Co segregated to the Σ11 (113)[1-10] symmetric tilt GB in face-centred cubic Cu (Cu-site substitution, solute areal density 3.14 nm⁻²) was studied in LDA + Landauer transport (remark: the same calculation in r2SCAN missed its lab check on pure metals' clean boundaries; the solute hardly binds there; the solute's site lies off the boundary plane; the functionals differ widely on the added resistance; what a magnetic solute adds depends strongly on the functional; may not be converged), where its spin-up areal resistance equals 0.234 fΩ m² and its RA of the spin-down channel alone equals 1.26 fΩ m².